Q: What does r2SCAN meta-GGA give for a V_{Pt}⁰ center (site 1 of 4) in Cu2Pt9Ta in P4/mmm (24-atom simulation cell)?
A: The mean outward relaxation of the nearest neighbours around the defect is -0.049 Å and the largest displacement of a host atom is 0.075 Å.

Q: What does r2SCAN meta-GGA give for a neutral Cu vacancy in CuIn4 in C2/m (30-atom cell)?
A: The mean outward relaxation of the nearest neighbours around the defect is -0.089 Å and the largest displacement of a host atom is 0.117 Å.

Task: estimate the DFT (PBEsol) result for a V_{As}⁰ center (site 3 of 4) in ordered Ga2.5Al0.5NAs2 in P3m1 (48-atom simulation cell).
Answer: mean outward relaxation of the nearest neighbours around the defect -0.426 Å and largest displacement of a host atom 0.847 Å

Q: What does r²SCAN+D3(BJ) give for a Cu_{Hf}⁰ center in HfCu2Se3 in P21/m (24-atom simulation cell)?
A: The mean outward relaxation of the nearest neighbours around the defect is 0.006 Å and the largest displacement of a host atom is 0.207 Å.